First-principles data

clean (111) facet of Cu, tetrakis(dimethylamido)hafnium adsorbed on a full inhibitor layer of 1-octanethiol (bound by OctSH → C8H17S* + ½ H2; 6.1 per nm²), 1.48 nm² cell by r2SCAN+rVV10 -> d<sub>min</sub>(H_molecule–H_inhibitor) 2.27 Å, Hf height of the precursor above the pristine layer's top heavy atom 4.3 Å, Bader charge of the adsorbate 0.01 e
bare Ru(0001), tricarbonyl(trimethylenemethane)ruthenium adsorbed on a full inhibitor layer of methanesulfonic acid (bound by MeSO3H → CH3SO3* + ½ H2; 5.7 per nm²), less one molecule per cell,, 1.57 nm² cell by r2SCAN+rVV10 -> d<sub>min</sub>(H_molecule–H_inhibitor) 2.07 Å, Ru height of the precursor above the pristine layer's top heavy atom 2.7 Å, Bader charge of the adsorbate 0.00 e
bare W(110), bis(ethylcyclopentadienyl)ruthenium adsorbed on a full inhibitor layer of acetylacetone (enol) (bound by Hacac → C5H7O2* + ½ H2; 2.7 per nm²), 1.48 nm² cell by r2SCAN+rVV10 -> d<sub>min</sub>(H_molecule–H_inhibitor) 2.04 Å, Ru height of the precursor above the pristine layer's top heavy atom 3.1 Å, Bader charge of the adsorbate 0.01 e
bare TiN(100), tetrakis(dimethylamido)zirconium adsorbed on a full inhibitor layer of aniline (bound by aniline → C6H6N* + ½ H2; 4.5 per nm²), less one molecule per cell,, 1.78 nm² cell by r2SCAN+rVV10 -> d<sub>min</sub>(H_molecule–H_inhibitor) 2.19 Å, Zr height of the precursor above the pristine layer's top heavy atom 2.4 Å, Bader charge of the adsorbate 0.01 e
amorphous HfO2 with 6.7 OH per nm², tetrakis(dimethylamido)hafnium adsorbed on a full inhibitor layer of ethanol (bound by EtOH + OH* → C2H5O* + H2O; 5.9 per nm²), less one molecule per cell,, 1.19 nm² cell by r2SCAN+rVV10 (remark: one patch of a glass that a learned potential made) -> d<sub>min</sub>(H_molecule–H_inhibitor) 2.15 Å, Hf height of the precursor above the pristine layer's top heavy atom 0.6 Å, Bader charge of the adsorbate 0.00 e